{"formula": "the aqueous reaction S(O)2(OH)(OOH) + SiH2(GeH3)2 → H2SO4 + SiH2(GeH3)(OGeH3)", "case": "undissociated molecules at 1 mol/L in pure water, no explicit solvent", "xc": "DLPNO-CCSD(T)/CBS//B3LYP-D4 plus ωB97M-V/SMD solvation", "remark": "checked against only a few measurements", "ΔG_rxn at 25 °C [kJ mol⁻¹]": -444.3}
{"formula": "the aqueous reaction HF + Al(OH)2(OAlF2(H2O))(H2O) → AlF3(H2O) + Al(OH)3(H2O)", "case": "undissociated molecules at 1 mol/L in pure water, no explicit solvent", "xc": "ωB97M-V/SMD//B3LYP-D4", "remark": "checked against only a few measurements; the continuum hydrates HF too weakly", "ΔG_rxn at 25 °C [kJ mol⁻¹]": -16.5, "electronic energy change of the reaction [kJ mol⁻¹]": 0.8}
{"formula": "solution-phase reaction H3PO4 + Si(OH)2(SiH3)2 → Si(OH)2(SiH3)(OP(O)(OH)2) + SiH4 (solvent: water)", "case": "1 mol dm⁻³ in pure water, undissociated forms, no explicit solvent", "xc": "LC-ωPBE-D3(BJ)/SMD//B3LYP-D4", "remark": "checked against only a few measurements", "ΔG_rxn at 25 °C [kJ mol⁻¹]": -112.7}
{"formula": "conversion of CH3C(O)OOH and Si(GeH3)2(OSiH3)2 to CH3COOH and Si(GeH3)(OGeH3)(OSiH3)2 in an aqueous medium", "case": "1 mol dm⁻³ in pure water, undissociated forms, no explicit solvent", "xc": "DLPNO-CCSD(T)/CBS//B3LYP-D4 plus ωB97M-V/SMD solvation", "remark": "checked against only a few measurements", "ΔG_rxn at 25 °C [kJ mol⁻¹]": -478.7}
{"formula": "conversion of HBr and InCl2(SbH2)(H2O) to InBrCl2(H2O) and SbH3 in an aqueous medium", "case": "1 mol dm⁻³ in pure water, undissociated forms, no explicit solvent", "xc": "ωB97M-V/SMD//B3LYP-D4", "remark": "checked against only a few measurements", "ΔG_rxn at 25 °C [kJ mol⁻¹]": -29.2, "electronic energy change of the reaction [kJ mol⁻¹]": -27.4}
{"formula": "aqueous-phase reaction between HF and Zr(OH)3(OSi(OH)3) producing Si(OH)4 and ZrF(OH)3", "case": "1 mol dm⁻³ in pure water, undissociated forms, no explicit solvent", "xc": "ωB97M-V/C-PCM//B3LYP-D4", "remark": "checked against only a few measurements", "ΔG_rxn at 25 °C [kJ mol⁻¹]": -37.5}
{"formula": "formation of In(OH)3(H2O) and Zn(OH)2(H2O)2 from H2O and Zn(OH)(OIn(OH)2(H2O))(H2O)2 in aqueous solution", "case": "1 mol dm⁻³ in pure water, undissociated forms, no explicit solvent", "xc": "DLPNO-CCSD(T)/CBS//B3LYP-D4 plus ωB97M-V/SMD solvation", "remark": "checked against only a few measurements", "ΔG_rxn at 25 °C [kJ mol⁻¹]": 54.2}
{"formula": "aqueous-phase reaction between HCl and Sn(OH)3(OSi(OH)3) producing Si(OH)4 and SnCl(OH)3", "case": "1 mol dm⁻³ in pure water, undissociated forms, no explicit solvent", "xc": "LC-ωPBE-D3(BJ)/SMD//B3LYP-D4", "remark": "checked against only a few measurements", "ΔG_rxn at 25 °C [kJ mol⁻¹]": -56.2}
{"formula": "aqueous reaction CH3C(O)OOH + H15FSi10 (SMILES F[Si]12[SiH2][SiH]3[SiH2][SiH]([SiH2][SiH]([SiH2]3)[SiH2]1)[SiH2]2) → CH3COOH + H15FOSi10 (SMILES F[Si]12O[SiH2][SiH]3[SiH2][SiH]([SiH2][SiH]([SiH2]3)[SiH2]1)[SiH2]2)", "case": "1 mol dm⁻³ in pure water, undissociated forms, no explicit solvent", "xc": "DLPNO-CCSD(T)/CBS//B3LYP-D4 plus ωB97M-V/SMD solvation", "remark": "checked against only a few measurements", "ΔG_rxn at 25 °C [kJ mol⁻¹]": -506.5}
{"formula": "aqueous-phase reaction between HF and P(O)(OH)2(OB(OH)2) producing H3PO4 and BF(OH)2", "case": "1 mol dm⁻³ in pure water, undissociated forms, no explicit solvent", "xc": "ωB97M-V/SMD//B3LYP-D4", "remark": "ωB97M-V favors borates' fluorination far too much, to judge by measurements; the continuum hydrates HF too weakly", "ΔG_rxn at 25 °C [kJ mol⁻¹]": -31.6, "electronic energy change of the reaction [kJ mol⁻¹]": -22.6}
{"formula": "aqueous-phase reaction between HCl and Sn(OH)2(CH3)(OSn(OH)3) producing Sn(OH)3(CH3) and SnCl(OH)3", "case": "1 mol dm⁻³ in pure water, undissociated forms, no explicit solvent", "xc": "r2SCAN-D4/SMD//B3LYP-D4", "remark": "checked against only a few measurements", "ΔG_rxn at 25 °C [kJ mol⁻¹]": -59.5}
{"formula": "the aqueous reaction NH2OH + SiH2(SiH3)2 → SiH(ONH2)(SiH3)2 + H2", "case": "undissociated molecules at 1 mol/L in pure water, no explicit solvent", "xc": "ωB97M-V/SMD//B3LYP-D4", "remark": "checked against only a few measurements", "ΔG_rxn at 25 °C [kJ mol⁻¹]": -34.4, "electronic energy change of the reaction [kJ mol⁻¹]": -33.2}
{"formula": "reaction H3PO4 + Zr(OH)3(NHZr(OH)3) → Zr(OH)3(OP(O)(OH)2) + Zr(OH)3(NH2) in aqueous solution", "case": "1 mol dm⁻³ in pure water, undissociated forms, no explicit solvent", "xc": "ωB97M-V/SMD//B3LYP-D4", "remark": "checked against only a few measurements", "ΔG_rxn at 25 °C [kJ mol⁻¹]": -98.4, "electronic energy change of the reaction [kJ mol⁻¹]": -100.1}
{"formula": "conversion of CH3C(O)OOH and Si(GeH3)3(OSiH3) to CH3COOH and Si(GeH3)2(OGeH3)(OSiH3) in an aqueous medium", "case": "1 mol dm⁻³ in pure water, undissociated forms, no explicit solvent", "xc": "ωB97M-V/C-PCM//B3LYP-D4", "remark": "checked against only a few measurements", "ΔG_rxn at 25 °C [kJ mol⁻¹]": -445.2}
{"formula": "conversion of Si(OH)2(NH2)(NHSiH3) and H2O to SiH3(NH2) and Si(OH)3(NH2) in an aqueous medium", "case": "1 mol dm⁻³ in pure water, undissociated forms, no explicit solvent", "xc": "r2SCAN-D4/SMD//B3LYP-D4", "remark": "checked against only a few measurements", "ΔG_rxn at 25 °C [kJ mol⁻¹]": -41.0}
{"formula": "conversion of H2O and GeHF(GeH3)2 to H2 and GeF(OH)(GeH3)2 in an aqueous medium", "case": "1 mol dm⁻³ in pure water, undissociated forms, no explicit solvent", "xc": "ωB97M-V/C-PCM//B3LYP-D4", "remark": "checked against only a few measurements", "ΔG_rxn at 25 °C [kJ mol⁻¹]": -21.1}
{"formula": "aqueous-phase reaction between HF and Ge(OH)3(OGeF2(OH)) producing GeF3(OH) and Ge(OH)4", "case": "1 mol dm⁻³ in pure water, undissociated forms, no explicit solvent", "xc": "ωB97M-V/SMD//B3LYP-D4", "remark": "checked against only a few measurements; the continuum hydrates HF too weakly", "ΔG_rxn at 25 °C [kJ mol⁻¹]": -12.0, "electronic energy change of the reaction [kJ mol⁻¹]": -1.8}
{"formula": "conversion of CH3C(O)OOH and SnH3(GeH3) to CH3COOH and SnH3(OGeH3) in an aqueous medium", "case": "1 mol dm⁻³ in pure water, undissociated forms, no explicit solvent", "xc": "ωB97M-V/SMD//B3LYP-D4", "remark": "checked against only a few measurements", "ΔG_rxn at 25 °C [kJ mol⁻¹]": -333.7, "electronic energy change of the reaction [kJ mol⁻¹]": -336.8}
{"formula": "conversion of CH3C(O)OOH and GeH(SiH3)3 to CH3COOH and Ge(OH)(SiH3)3 in an aqueous medium", "case": "1 mol dm⁻³ in pure water, undissociated forms, no explicit solvent", "xc": "ωB97M-V/C-PCM//B3LYP-D4", "remark": "checked against only a few measurements", "ΔG_rxn at 25 °C [kJ mol⁻¹]": -335.7}
{"formula": "aqueous reaction HF + H16Si10 (SMILES [SiH2]1[SiH]2[SiH2][SiH]3[SiH2][SiH]1[SiH2][SiH]([SiH2]2)[SiH2]3) → H15FSi10 (SMILES F[SiH]1[SiH]2[SiH2][SiH]3[SiH2][SiH]([SiH2]2)[SiH2][SiH]1[SiH2]3) + H2", "case": "1 mol dm⁻³ in pure water, undissociated forms, no explicit solvent", "xc": "DLPNO-CCSD(T)/CBS//B3LYP-D4 plus ωB97M-V/SMD solvation", "remark": "checked against only a few measurements; the continuum hydrates HF too weakly", "ΔG_rxn at 25 °C [kJ mol⁻¹]": -71.6}
{"formula": "conversion of SiF(NHSiH3)3 and NH3 to SiH3(NH2) and SiF(NH2)(NHSiH3)2 in an aqueous medium", "case": "1 mol dm⁻³ in pure water, undissociated forms, no explicit solvent", "xc": "ωB97M-V/SMD//B3LYP-D4", "remark": "checked against only a few measurements", "ΔG_rxn at 25 °C [kJ mol⁻¹]": 8.3, "electronic energy change of the reaction [kJ mol⁻¹]": 18.1}
{"formula": "the aqueous reaction HF + SiH(GeH3)(SiH3)2 → SiHF(SiH3)2 + GeH4", "case": "undissociated molecules at 1 mol/L in pure water, no explicit solvent", "xc": "LC-ωPBE-D3(BJ)/SMD//B3LYP-D4", "remark": "checked against only a few measurements; the continuum hydrates HF too weakly", "ΔG_rxn at 25 °C [kJ mol⁻¹]": -66.4}
{"formula": "conversion of HF and GeF(GeH3)3 to GeF2(GeH3)2 and GeH4 in an aqueous medium", "case": "1 mol dm⁻³ in pure water, undissociated forms, no explicit solvent", "xc": "ωB97M-V/SMD//B3LYP-D4", "remark": "checked against only a few measurements; the continuum hydrates HF too weakly", "ΔG_rxn at 25 °C [kJ mol⁻¹]": -41.6, "electronic energy change of the reaction [kJ mol⁻¹]": -31.0}
{"formula": "aqueous-phase reaction between NH2OH and Zr(OH)3(OZr(OH)3) producing Zr(OH)3(ONH2) and Zr(OH)4", "case": "1 mol dm⁻³ in pure water, undissociated forms, no explicit solvent", "xc": "PBE0-D3(BJ)/SMD//B3LYP-D4", "remark": "checked against only a few measurements", "ΔG_rxn at 25 °C [kJ mol⁻¹]": -12.8}
{"formula": "formation of In(OH)2(NH2)(H2O) and In(OH)3(H2O) from NH3 and In(OH)2(OIn(OH)2(H2O))(H2O) in aqueous solution", "case": "1 mol dm⁻³ in pure water, undissociated forms, no explicit solvent", "xc": "ωB97M-V/C-PCM//B3LYP-D4", "remark": "checked against only a few measurements", "ΔG_rxn at 25 °C [kJ mol⁻¹]": 4.2}
{"formula": "reaction H3PO4 + W(O)2(OH)(OW(O)2(OH)) → W(O)2(OH)(OP(O)(OH)2) + W(O)2(OH)2 in aqueous solution", "case": "1 mol dm⁻³ in pure water, undissociated forms, no explicit solvent", "xc": "ωB97M-V/C-PCM//B3LYP-D4", "remark": "checked against only a few measurements", "ΔG_rxn at 25 °C [kJ mol⁻¹]": 14.7}
{"formula": "the aqueous reaction HCl + Si(OH)3(OSi(OH)3) → SiCl(OH)3 + Si(OH)4", "case": "undissociated molecules at 1 mol/L in pure water, no explicit solvent", "xc": "r2SCAN-D4/SMD//B3LYP-D4", "remark": "checked against only a few measurements", "ΔG_rxn at 25 °C [kJ mol⁻¹]": 8.6}
{"formula": "formation of GaF(OH)2(H2O) and Ga(OH)3(H2O) from HF and Ga(OH)2(OGa(OH)2(H2O))(H2O) in aqueous solution", "case": "1 mol dm⁻³ in pure water, undissociated forms, no explicit solvent", "xc": "r2SCAN-D4/SMD//B3LYP-D4", "remark": "checked against only a few measurements; the continuum hydrates HF too weakly", "ΔG_rxn at 25 °C [kJ mol⁻¹]": 0.9}
{"formula": "aqueous reaction H3PO4 + Zn(OH)(OSn(OH)3)(H2O)2 → Sn(OH)3(OP(O)(OH)2) + Zn(OH)2(H2O)2", "case": "1 mol dm⁻³ in pure water, undissociated forms, no explicit solvent", "xc": "LC-ωPBE-D3(BJ)/SMD//B3LYP-D4", "remark": "checked against only a few measurements", "ΔG_rxn at 25 °C [kJ mol⁻¹]": -7.8}
{"formula": "formation of AlF2(OOH)(H2O) and Al(OH)3(H2O) from H2O2 and Al(OH)2(OAlF2(H2O))(H2O) in aqueous solution", "case": "1 mol dm⁻³ in pure water, undissociated forms, no explicit solvent", "xc": "ωB97M-V/C-PCM//B3LYP-D4", "remark": "checked against only a few measurements", "ΔG_rxn at 25 °C [kJ mol⁻¹]": 65.3}
{"formula": "conversion of HF and Si(NH2)3(NHSiH3) to SiH3(NH2) and SiF(NH2)3 in an aqueous medium", "case": "1 mol dm⁻³ in pure water, undissociated forms, no explicit solvent", "xc": "LC-ωPBE-D3(BJ)/SMD//B3LYP-D4", "remark": "checked against only a few measurements; the continuum hydrates HF too weakly", "ΔG_rxn at 25 °C [kJ mol⁻¹]": -81.9}
{"formula": "the aqueous reaction SiF3(CH3) + H2O2 → SiF3(OCH3) + H2O", "case": "undissociated molecules at 1 mol/L in pure water, no explicit solvent", "xc": "LC-ωPBE-D3(BJ)/SMD//B3LYP-D4", "remark": "checked against only a few measurements", "ΔG_rxn at 25 °C [kJ mol⁻¹]": -305.1}